Calculated properties

compound & symmetry & system & method & result \\
\hline
boron disulfide & #14 & hydrogen interstitial, in the growth that favours it most & r2SCAN+rVV10 with HSE06 band edges & ΔE_f(q = +1) with the Fermi energy at the VBM 0.72 eV; ΔE_f(q = 0) with the Fermi energy at the VBM 1.97 eV; ΔE_f(q = -1) with the Fermi energy at the VBM 3.29 eV \\
RuAsSe & #4 & fluorine replacing selenium, site 2a at 0.35 0.88 0.88, in the growth that favours it most & r2SCAN with HSE06 band edges & ΔE_f(q = +1) with the Fermi energy at the VBM 0.80 eV; ΔE_f(q = 0) with the Fermi energy at the VBM 1.68 eV; ΔE_f(q = -1) with the Fermi energy at the VBM 2.63 eV; ΔE_f(q = -2) with the Fermi energy at the VBM 4.52 eV; ΔE_f(q = -3) with the Fermi energy at the VBM 6.44 eV \\
alpha-phosphorus(V) nitride & #15 & (10-1) surface plane, top layer PN2, then P and, on the other side, top layer P, then N & DFT-r2SCAN & mean specific surface energy 1.52 J/m²; tensile surface stress averaged over both faces and all in-plane directions 0.5 N/m \\
C28H28Br2Cd2N4O10 & P-1 & (101) surface, ending in O over H, from the bulk band edges & r2SCAN+rVV10 & CBM depth below vacuum 3.16 eV \\